DFT results

Crystal; Space group; Theory; Bulk modulus [GPa]; observed
S; P3121; DFT-PBE; 7; S (orthorhombic, Fddd): bulk modulus 7.7 GPa